First-principles data

- S4 Te1 Zr1 (P2/m): r²SCAN+D3(BJ) volumetric mass density 4.053 g/cc, mean nearest-neighbor separation 2.586 angstrom, unit-cell parameter a 5.828 angstrom, b-axis length 3.721 angstrom, unit-cell parameter c 6.558 angstrom, β (conventional cell) 90.52 deg
- L12-ordered Cu₃Ag: r²SCAN volumetric mass density 9.549 g/cc, mean nearest-neighbor separation 2.638 angstrom, unit-cell parameter a 3.730 angstrom, Cu-site bond length averaged over the 12 nearest neighbours 2.638 angstrom
- Os5Sn2Si (I4/mmm): PBEsol volumetric mass density 16.50 g/cc, mean nearest-neighbor separation 2.652 angstrom, unit-cell parameter a 4.258 angstrom, unit-cell parameter c 13.51 angstrom, average distance from the Os site to the atoms in its nearest-neighbour shell 2.798 angstrom
- Ce5 P4 S1 (Immm): PBEsol volumetric mass density 6.158 g/cc, mean nearest-neighbor separation 2.845 angstrom, unit-cell parameter a 4.030 angstrom, b-axis length 5.694 angstrom, unit-cell parameter c 20.13 angstrom, Ce-site bond length averaged over the 6 nearest neighbours 2.848 angstrom
- Fe6 Ge1 Pt1 (P4/mmm): PBEsol volumetric mass density 10.48 g/cc, mean nearest-neighbor separation 2.515 angstrom, unit-cell parameter a 3.742 angstrom, Pt-site bond length averaged over the 8 nearest neighbours 2.565 angstrom
- Al4 S4 Se1 Te1 (C2/m): PBEsol volumetric mass density 3.015 g/cc, mean nearest-neighbor separation 2.321 angstrom, unit-cell parameter a 11.20 angstrom, b-axis length 3.713 angstrom, unit-cell parameter c 11.93 angstrom, β (conventional cell) 100.3 deg
- Pb1 Se1 Te1 Zn1 (Cc): PBEsol volumetric mass density 7.009 g/cc, mean nearest-neighbor separation 2.597 angstrom, unit-cell parameter a 8.737 angstrom, b-axis length 10.89 angstrom, unit-cell parameter c 6.434 angstrom, β (conventional cell) 132.2 deg
- Ag2 Hf1 O6 S1 (Fm-3m): HSE06 volumetric mass density 8.370 g/cc, mean nearest-neighbor separation 1.897 angstrom, unit-cell parameter a 7.456 angstrom, S-site bond length averaged over the 6 nearest neighbours 1.660 angstrom
- B2 Bi5 Ga2 In1 (R3m): r²SCAN volumetric mass density 7.648 g/cc, mean nearest-neighbor separation 2.554 angstrom, unit-cell parameter a 4.280 angstrom, unit-cell parameter c 54.22 angstrom, average distance from the Bi site to the atoms in its nearest-neighbour shell 2.610 angstrom
- SnCd5S3Te3 (Cm): PBEsol volumetric mass density 6.632 g/cc, mean nearest-neighbor separation 2.745 angstrom, unit-cell parameter a 21.12 angstrom, b-axis length 4.061 angstrom, unit-cell parameter c 7.169 angstrom, β (conventional cell) 109.2 deg
- S1 Se5 Sn6 (P-62m): r²SCAN volumetric mass density 5.783 g/cc, mean nearest-neighbor separation 2.989 angstrom, unit-cell parameter a 7.125 angstrom, unit-cell parameter c 7.441 angstrom, Sn-site bond length averaged over the 6 nearest neighbours 3.017 angstrom
- Al1 In3 Sb4 (Amm2): r²SCAN volumetric mass density 5.290 g/cc, mean nearest-neighbor separation 2.757 angstrom, unit-cell parameter a 4.570 angstrom, b-axis length 9.137 angstrom, unit-cell parameter c 12.91 angstrom, In-site bond length averaged over the 4 nearest neighbours 2.824 angstrom
- Ca1 Pd1 Sn2 (Pnma): r²SCAN volumetric mass density 6.797 g/cc, mean nearest-neighbor separation 2.810 angstrom, unit-cell parameter a 8.539 angstrom, b-axis length 7.332 angstrom, unit-cell parameter c 5.993 angstrom, Ca-site bond length averaged over the 17 nearest neighbours 3.554 angstrom
- Be1 Cu1 Ga1 Te3 (Cc): r²SCAN volumetric mass density 5.652 g/cc, mean nearest-neighbor separation 2.494 angstrom, unit-cell parameter a 7.228 angstrom, b-axis length 12.51 angstrom, unit-cell parameter c 7.235 angstrom, β (conventional cell) 109.4 deg
- MnCoPd2Cu8 (I4mm): r²SCAN volumetric mass density 9.391 g/cc, mean nearest-neighbor separation 2.533 angstrom, unit-cell parameter a 3.760 angstrom, unit-cell parameter c 20.89 angstrom, Cu-site bond length averaged over the 12 nearest neighbours 2.569 angstrom
- Cd2 O6 Sn3 Zn1 (P4mm): r²SCAN+rVV10 volumetric mass density 6.203 g/cc, mean nearest-neighbor separation 2.164 angstrom, unit-cell parameter a 3.938 angstrom, unit-cell parameter c 12.81 angstrom, Zn-site bond length averaged over the 4 nearest neighbours 1.981 angstrom